First-principles data

[PW91] VSnS2Se2, sheet: vacuum work function = 5.74 eV
[rSCAN] AuGaSSe, sheet (remark: doubtful): vacuum work function = 5.56 eV